r2SCAN meta-GGA predicts that Pt24Mn7Ce [Pm-3m, #221] has a net spin moment of 1.0 μ_B/atom.